When VNbS4 (Cmmm) is calculated with DFT (r2SCAN), the density of states within about 0.2 eV of the Fermi energy is 0.635 states/eV per atom.